Simulation summary

crystal  space group  system  method  remark  result
tetragonal Sr2CoBiO6  No. 87  -  PET-OMat-S (machine-learned potential)  without LO-TO splitting  maximum zone-center phonon frequency (no LO-TO splitting) 505 cm-1
Mn3Sn  Fm-3m  -4.5% uniaxial strain along [001], other dimensions held  rVV10  not the ground state; doubtful  orbital part of the moment on the most strongly magnetic element 0.019 Bohr magnetons; E_strained − E_unstrained 17.77 meV atom⁻¹; uniaxial stress (+ tensile, − compressive) -10.22 GPa